First-principles data

Within transition-state theory on r2SCAN+rVV10, the reaction [C4H10O2Si]H* + MoO2Cl2 → [C4H10O2Si]MoO2Cl* + HCl at a full inhibitor layer of butyltrihydroxysilane (bound by Si(nBu)(OH)3 + H* → SiC4H11O2* + H2O; 2.8 per nm²), less one molecule per cell, on OH-terminated amorphous SiO₂ (4.1 OH nm⁻²) (10 Pa gas pressure, 1.45 nm² cell) (remark: not checked against measurements; an unconfirmed saddle; one patch of a glass that a learned potential made; the separated products may be too high; the slab has a lower form; with estimated vibrations) is found to have a base-10 logarithm of the per-site net rate in s⁻¹ at 250 °C, assuming no competing reactions of 2.3, a base-10 logarithm of the per-site net rate in s⁻¹ at 400 °C, assuming no competing reactions of 1.5 and a base-10 logarithm of the per-site net rate in s⁻¹ at 550 °C, assuming no competing reactions of 1.1.
The reaction Ru(tmm)(CO)3 → Ru(tmm)(CO)2* + CO* (Ru(tmm)(CO)3 = tricarbonyl(trimethylenemethane)ruthenium) at a full inhibitor layer of ethanol (bound by EtOH → C2H5O* + ½ H2; 5.7 per nm²), less one molecule per cell, on pristine Ru(0001) (10 Pa gas pressure, 1.57 nm² cell) was studied in transition-state theory on optB88-vdW//r2SCAN+rVV10 (remark: not checked against measurements; from a constrained structure, not a true saddle; the inhibitors move aside, over an unknown barrier; the rate leaves out the wait in a deeper state, so may be far too fast; the top may be a constrained point on the way into the layer; with estimated vibrations), where its base-10 logarithm of the per-site net rate in s⁻¹ at 150 °C, assuming no competing reactions equals -3.7, its base-10 logarithm of the per-site net rate in s⁻¹ at 250 °C, assuming no competing reactions equals -3.3 and its base-10 logarithm of the per-site net rate in s⁻¹ at 350 °C, assuming no competing reactions equals -3.5.
Within transition-state theory on optB88-vdW//r2SCAN+rVV10, the reaction GeH4 → GeH3* + H* (with the H going to the surface's N, opening one of the surface's Si-N bonds) on non-crystalline Si₃N₄ with 4.3 surface NH₂ and 4.3 surface NH per square nanometer (10 Pa gas pressure, 1.16 nm² cell) (remark: r2SCAN+rVV10 missed its lab check on sticking probabilities; its edge-sharing tetrahedra may be unusually reactive; one patch of a glass that a learned potential made; the product can fall back, so it assumes a further step that takes 1 s; the slab has a lower form) is found to have a base-10 logarithm of the per-site net rate in s⁻¹ at 150 °C, assuming no competing reactions of -11.7, a base-10 logarithm of the per-site net rate in s⁻¹ at 250 °C, assuming no competing reactions of -11.5, a base-10 logarithm of the per-site net rate in s⁻¹ at 350 °C, assuming no competing reactions of -11.4 and a base-10 logarithm of the per-site net rate in s⁻¹ at 450 °C, assuming no competing reactions of -11.3.
The reaction Ru(EtCp)2 → C14H17Ru* + H* (by C-H scission; Ru(EtCp)2 = bis(ethylcyclopentadienyl)ruthenium) at a full inhibitor layer of butylphosphonic acid (bound by BuPO3H2 → PC4H10O3* + ½ H2; 5.4 per nm²), less one molecule per cell, on bare W(110) (1.48 nm² cell, gas at 10 Pa) was studied in transition-state theory on optB88-vdW//r2SCAN+rVV10 (remark: not checked against measurements; an unconfirmed saddle; assumes that the H is carried off; the reference layer relaxed to a lower form; with estimated vibrations), where its base-10 logarithm of the per-site net rate in s⁻¹ at 150 °C, assuming no competing reactions equals -15.0, its base-10 logarithm of the per-site net rate in s⁻¹ at 250 °C, assuming no competing reactions equals -12.5 and its base-10 logarithm of the per-site net rate in s⁻¹ at 350 °C, assuming no competing reactions equals -10.7.